Q: What does MACE-MPA-0 (machine-learned potential) give for intermetallic Mg2RuAl (P6_3/mmc, no. 194)?
A: The C44 is 47.40 GPa, the Poisson's ratio (Hill) is 0.263, the longitudinal wave velocity of the polycrystalline aggregate is 6.035 km/s, the speed of sound (shear waves, polycrystal) is 3.425 km/s and the θ_D from the mean sound velocity is 432.7 K.